Within ωB97M-V//ωB97X-D3(BJ), the gas-phase dissociative electron attachment e⁻ + ScCl3(OMe2) → ScCl2(OMe2)⁻ + Cl (remark: not checked against measurements; a ground state's spin is unsure; spin-contaminated) is found to have a thermochemical threshold energy at 0 K of 5.04 eV.

Within rev-vdW-DF2, Pd(acac)2(s) (P21/c phase, molecular solid, 2 formula units in each primitive cell) (remark: this method missed its lab check on differences between like compounds; melting and decomposition are ignored; this method overstates metal-organics' vapor pressures, on average over tenfold; this functional's sublimation energies depend on the pseudopotentials) is found to have a log10 of the vapor pressure in Pa (25 °C) of -3.9, a log10 of the vapor pressure in Pa (100 °C) of 0.4, a log10 of the vapor pressure in Pa (150 °C) of 2.3, a log10 of the vapor pressure in Pa (200 °C) of 3.8 and a sublimation temperature at a vapor pressure of 1 Torr of 418 K.

a two-atom system of uncharged Al and Ag in free space (lowest-energy electronic solution found, head-on encounter, energy as ECM) was studied in scalar-relativistic Hartree-Fock (remark: not checked against measurements), where its distance of closest approach (at 1000 eV) equals 0.525 Å and its distance of closest approach (at 3000 eV) equals 0.3548 Å.

Within ωB97M-V//ωB97X-D3(BJ), the gas-phase dissociation SiH3(OPh)⁺ → SiH2(OPh)⁺ + H (remark: not checked against measurements) is found to have a dissociation energy at 0 K of 2.68 eV.